reaction Ru(CH2CHCHCH2)(PhEt)* → Ru(CH2CHCHCH2)* + PhEt* on Ru(0001) precovered with 7.5 O per nm², 1.59 nm² cell, PhEt: ethylbenzene / harmonic transition-state theory on r²SCAN+rVV10//rev-vdW-DF2 (remark: the same calculation in rev-vdW-DF2 missed its lab check on clean surfaces' barriers; an adsorbate's ring lies on the surface, and has nearly left its metal; an adsorbed state may be short-lived; the saddle is mainly another motion than the bond's breaking; may be too fast, as any rise to the separated fragments isn't counted) / base-10 logarithm of the forward reaction rate constant in s⁻¹ at 200 °C 12.4 / base-10 logarithm of the forward reaction rate constant in s⁻¹ at 300 °C 12.5 / base-10 logarithm of the forward reaction rate constant in s⁻¹ at 400 °C 12.6